GGA-PBEsol run on MgPbP₂ in I4̄2d finished: theoretical smallest direct gap = 0.417 eV
SCAN+rVV10 run on scheelite-type ScVO₄ in I4₁/a (remark: doubtful) finished: hole mass (harmonic mean over directions) = 1.822 m_e
GGA-PBEsol run on Ti₂RhAl₃ in Cmmm finished: volume = 15 Å³/atom
HSEsol run on Pb2STe in R-3m finished: theoretical band gap = 0.9 eV
r²SCAN run on Cs₂ZnCl₃F₂ in Amm2, -0.5% uniaxial strain parallel to [010] finished: longest distance from Zn to its first shell of neighbours = 2.391 Å
SevenNet-l3i5 (machine-learned potential) run on AgNi₄Sn in F4̄3m (remark: without LO-TO splitting) finished: highest zone-center phonon = 340 cm-1
GGA-PBEsol run on Li2MnGeSe4 in I-42m, spins up-up-down finished: magnetic moment = 0.2 μB/atom
MACE-MPA-0 (machine-learned potential) run on WMnFeGa in F4̄3m finished: volume = 13 Å³/atom
r²SCAN run on Ca₄H₆BrCl in C2/m, -1.5% uniaxial strain parallel to [010] finished: volume = 14 Å³/atom
r²SCAN run on MnIr₂Al₄ in R3̄m finished: volume = 15 Å³/atom
rVV10 run on C₁₀H₂₂MgN₄O₁₆P₄ in P1̄, at a pressure of 8 GPa finished: lattice constant a = 6.691 Å, lattice constant b = 8.332 Å, lattice constant c = 8.605 Å, density = 2.281 g/cm³, mean distance to the nearest neighbour = 1.181 Å, shortest distance from O to its first shell of neighbours = 0.984 Å
r²SCAN run on Ag₄In₄Se₅S₃ in P1, (001) plane strained biaxially by -1% finished: volume = 27 Å³/atom
DFT-LDA run on Ni₃Bi in I4/mmm finished: density of states within about 0.2 eV of the Fermi level = 0.863 states/eV per atom, mean Fermi velocity = 3.340 10⁵ m/s
GGA-PBEsol run on In2Se in P-3m1 finished: density of states within about 0.2 eV of the Fermi level = 0.318 states/eV per atom, shear modulus (Hill average) = 17.03 GPa, Young's modulus (Hill average) = 44.25 GPa, elastic constant C11 = 58.73 GPa, elastic constant C12 = 12.82 GPa, elastic constant C13 = 33.56 GPa
r2SCAN-L run on NpO₂ in Fm3̄m finished: magnetic moment = 1.0 μB/atom
SOGGA11 run on La₃SnN₂ in I4/mmm finished: density of states within about 0.2 eV of the Fermi level = 0.623 states/eV per atom